DFT results

Cleavage fracture on (101) planes in HfO2 in P2_1/c (isostructural with baddeleyite, unique axis b, β = 100°, axis convention a < b < c) was studied in r2SCAN meta-GGA (remark: this method missed its lab check; leaves out plastic flow and lattice trapping), where its lowest mode-I Griffith critical stress intensity KG among all crack-front directions equals 1.05 MPa m^0.5 and its maximum Griffith mode-I fracture toughness over crack-front directions equals 1.07 MPa m^0.5.